Computed values

[r²SCAN] GaRu2Y2 in Immm: unscreened plasma energy of free electrons = 3.76 eV, least unscreened plasma energy over polarisations = 2.88 eV, lowest plasmon = 13.42 eV, sunlight absorbed by an opaque piece = 42 %, daylight through a 10 nm film = 25 %, width of hyperbolic range = 0.00 eV
[r²SCAN] ordered Hf0.5Zr0.5N in R-3m: electrons per atom (filled shells, Hf 5d) = 2.3, band centre from the Fermi level (filled shells, Hf 5d) = -4.93 eV, electrons per atom (filled shells, Zr 4d) = 2.5, band centre from the Fermi level (filled shells, Zr 4d) = -4.09 eV, electrons per atom (filled shells, N 2p) = 4.1, band centre from the Fermi level (filled shells, N 2p) = -5.62 eV
[r²SCAN] TaPt6In in P4/mmm: shear modulus = 92.9 GPa, Young's modulus = 247 GPa, Poisson ratio = 0.33, density = 19.1 g/cm³, hydrostatic bulk modulus = 242 GPa, universal anisotropy index = 0.18
[r2SCAN+rVV10] Bi2ErTl3S6 in C2/m: formation energy = -0.92 eV per atom
[r2SCAN+rVV10] C20H36N6NiS2 in P-1: calculated least direct gap = 2.46 eV
[r2SCAN+rVV10 shifted to the HSE06 gap] Rb2SrCeBr8 in P2/m: refractive index at long wavelengths = 1.79, electronic permittivity = 3.21, refractive index at 589 nm = 2.02, birefringence at long wavelengths = 0.043, birefringence at 589 nm = 0.187, onset of direct absorption at 1 per μm = 2.04 eV
[r2SCAN+rVV10] AgBaSb in P63/mmc: field gradient Vzz (Sb) = -14.8 ×10²¹ V/m², field gradient's asymmetry (Sb) = 0.00, quadrupole coupling size (Sb) = 194 MHz, highest NQR line (Sb) = 58.2 MHz
[r²SCAN] Zn14AgPd in P4/mmm (remark: metallic, and in good metals electrons carry most of the heat): bulk over shear modulus = 4.28, longitudinal sound speed = 4.01 km/s, transverse sound speed = 1.69 km/s, mean sound speed = 1.91 km/s, Debye temperature = 235 K, minimum lattice thermal conductivity = 0.70 W/(m K)
[r²SCAN] SnPd9Sb2 in P4/mmm (remark: metallic, and in good metals electrons carry most of the heat): bulk over shear modulus = 3.34, longitudinal sound speed = 4.46 km/s, transverse sound speed = 2.07 km/s, mean sound speed = 2.33 km/s, Debye temperature = 274 K, minimum lattice thermal conductivity = 0.75 W/(m K)
[r²SCAN] scandium carbodiimide (Sc2(CN2)3) in C2/m: shear modulus = 58.0 GPa, Young's modulus = 151 GPa, Poisson ratio = 0.30, density = 2.90 g/cm³, hydrostatic bulk modulus = 110 GPa, universal anisotropy index = 2.3
[r2SCAN+rVV10] Au3TiTe4 in P-43m: wavelength (dip in reflectance) = 480 nm, reflectance (dip in reflectance) = 25 %
[r²SCAN] Ga2Au5Cu2 in C2/m: elastic constant (C46) = 12.1 GPa
[r²SCAN] Sc2PtAs in Amm2: interband ε2 (3 eV) = 14, interband ε2 (5 eV) = 9.5
[r²SCAN] FeLaC2 in Cc: elastic constant (C44) = 80.3 GPa, elastic constant (C55) = 72.8 GPa, elastic constant (C66) = 74.3 GPa, elastic constant (C15) = 2.5 GPa, elastic constant (C25) = 6.0 GPa, elastic constant (C35) = -3.2 GPa
[r2SCAN+rVV10] InErRb2Br6 in P21/c: nearest neighbours (Er–Br) = 2.75 Å, nearest neighbours (In–Br) = 3.17 Å, nearest neighbours (Rb–Br) = 3.39 Å
[r²SCAN] CuBaAs2O7 in P21/c: log moment slope with log volume = 0.06, hydrostatic bulk modulus = 50.9 GPa
[r²SCAN] Sr2RuGa3 in P63/mmc: nearest neighbours (Ga–Ga) = 2.63 Å, nearest neighbours (Ru–Ga) = 2.66 Å, nearest neighbours (Sr–Ga) = 3.21 Å
[r²SCAN] Ca6Si2Bi in Immm: mean Bader basin volume (Ca) = 18.0 Å³, mean Bader basin volume (Si) = 39.5 Å³, mean Bader basin volume (Bi) = 62.4 Å³
[r²SCAN] FeVSc in Imma: log moment slope with log volume = 1.59, hydrostatic bulk modulus = 98.9 GPa
[r2SCAN+rVV10] ordered SnTe0.8S0.2 in I4/mmm: resistivity times mean free path along worst axis = 440 ×10⁻¹⁶ Ω m²
[r2SCAN+rVV10] Te3Br in P-1: distance to the next valence band = 0.41 eV
[r2SCAN+rVV10] C16H16Br2O4S2 in C2/c: electrons per atom (filled shells, S 3p) = 3.7, band centre from the valence band top (filled shells, S 3p) = -3.48 eV, electrons per atom (filled shells, Br 4p) = 5.0, band centre from the valence band top (filled shells, Br 4p) = -2.73 eV
[r2SCAN+rVV10] TlScGeI6 in P312: hole mass (in the ab plane) = 1.9 m_e, hole mass (along c) = 2.9 m_e
[r²SCAN] Al4ZnRu3 in P4/mmm: field gradient Vzz (Zn) = 0.23 ×10²¹ V/m², field gradient's asymmetry (Zn) = 0.00, quadrupole coupling size (Zn) = 0.671 MHz, highest NQR line (Zn) = 0.201 MHz, field gradient Vzz (Al) = -1.16 ×10²¹ V/m², field gradient's asymmetry (Al) = 0.44